First-principles data

When SrLa₂Au (P4mm) is calculated with DFT-r2SCAN, the D(EF) with spin-orbit interaction is 0.88 per eV per atom.